Computed values

r2SCAN+rVV10 predicts that Cs2AgMnS4 [Fddd] has an energy above the convex hull of 76 meV atom⁻¹, a cohesive energy E_c of 3.45 eV atom⁻¹ and a ρ of 3.95 g/cm³.
DFT-r2SCAN predicts that ordered ScTe0.5Se0.5 [R-3m] has a formation energy from the elements of -1.55 eV atom⁻¹.
DFT-r2SCAN predicts that K2TcF6 [P-3m1] has a conduction-band effective mass of 30.00 m_0.
DFT-r2SCAN gives TiNbMoAl [P4mm] an elastic stiffness constant C11 of 275 GPa, an elastic stiffness constant C12 of 111 GPa, an elastic stiffness constant C13 of 115 GPa, an elastic stiffness constant C33 of 229 GPa, an elastic stiffness constant C44 of 77.3 GPa and an elastic stiffness constant C66 of 86.1 GPa.
DFT-r2SCAN predicts that Hf3TaC4 [Cmmm] has a modulus of rigidity (G) of 216 GPa, an E of 511 GPa, a Poisson's ratio σ of 0.18, a ρ of 13.1 g/cm³, a bulk modulus of 270 GPa and a Ranganathan–Ostoja-Starzewski anisotropy index of 0.02.
DFT-r2SCAN predicts that AlHf4N2S [P-6m2] has an electronic density of states at the Fermi level N(E_F) of 0.31 per eV per atom.
DFT-r2SCAN gives NpFe2Si2 [I4/mmm] an average Bader volume per Np atom of 19.9 Å3, an average Bader volume per Fe atom of 13.0 Å3 and an average Bader volume per Si atom of 16.3 Å3.
DFT-r2SCAN predicts that Nd5Mg41 [I4/m] has an electronic density of states at the Fermi level N(E_F) of 0.32 per eV per atom.